Computed values

At the r2SCAN meta-GGA level, B in bcc W (at the Σ7 (321)[-111] STGB) (areal solute density 1.06 atoms/nm²) (remark: this method missed its lab check) shows a segregation energy from its most stable site in bulk W (negative if bound) (most stable site) of -3.54 eV.